Computed values

cubic TaCo2 in Fd-3m, Re_Ta center, 1 out of 8; GGA-PBEsol (remark: doubtful); cell spin magnetic moment 4.575 Bohr magnetons
(100) orthorhombic La3B4 surface in Immm, slab thickness = 7.9 Å; AM05; DOS near EF (about ±0.2 eV) 0.628 states/eV per atom
Sc3In in Pm-3m, Zn substituting for In, 1 in 8; GGA-PBEsol; substitution energy E_sub 0.82 eV
hexagonal cesium trichlorovanadate(II) in P6_3/mmc, (11-20) slab, slab thickness = 14.4 Å; GGA-PBEsol (remark: not the ground state); magnetic moment per atom 0.45 Bohr magnetons per atom
K2NaZnF6 in Fm-3m, (110) surface, 5.9 Å film; GGA-PBEsol; work function φ 7.34 eV
(010) monoclinic Zr5NbC6 surface in C2/m, slab thickness = 14.7 Å; optPBE-vdW; DOS near EF (about ±0.2 eV) 0.298 states/eV per atom
CuIn2S2Se2 in C2, As substituting for Se, 1 in 10; HSE; DOS near EF (about ±0.4 eV) 0.331 states/eV per atom
Ir5Rh4 in I4/mmm, (100) surface, 16.1 Å film; GGA-PBEsol; DOS near EF (about ±0.2 eV) 1.180 states/eV per atom